DFT results

a-InGaZnO4 (cooling rate 270 K/ps), O atom (of a hydroxyl; neighbours Ga at 1.91 Å (which has 4 O), In at 2.24 Å (5 O), Zn at 2.33 Å (5 O); H at 0.973 Å; 0.97 Å from the defect) at interstitial H (charge -1; as a hydroxyl; nearest metals Ga at 2.5 Å, Zn at 2.6 Å, Ga at 2.6 Å, In at 2.8 Å and Ga at 3.0 Å) | r2SCAN (remark: not checked against measurements; a learned potential made the glass; metals trap two of the electrons, and in HSE06 such forms are almost never as stable as charge +1; includes a lasting rearrangement of the glass; without the cell's charged background, about 0.2 eV higher per unit of positive charge; with the core hole its sign may differ) | initial-state O 1s core-level shift (CLS) from the mean O binding energy in the defect-free film 1.15 eV | initial-state O 1s core-level binding energy shift relative to the same atom in the defect-free structure 1.76 eV